First-principles data

We ran HSE06 on the Sb–Au complex (SbSi–AuSi) in elemental silicon (charge +1, spin 1/2, about Cs symmetry, nucleus: Si with 3 Si at 2.32 to 2.35 Å and 1 Au at 2.42 Å, with the most spin) (remark: the ground state is unsure; the isotropic part lacks core polarization) and found that its ²⁹Si A-tensor principal component of least magnitude is -52.2 MHz, its ²⁹Si hyperfine parameter A_2 (principal values ordered by magnitude) is -52.5 MHz and its ²⁹Si HF tensor principal value A_ii (largest in magnitude) is -154 MHz.